trigonal Pb3SSeTe in P3m1, trigonal, As_Se (site 2 of 2), 1 of 6 replaced
functional: HSE06
calculated widest band gap in the vicinity of the Fermi level: 0.686 eV
calculated gap between the highest occupied and lowest unoccupied levels: 0.000 eV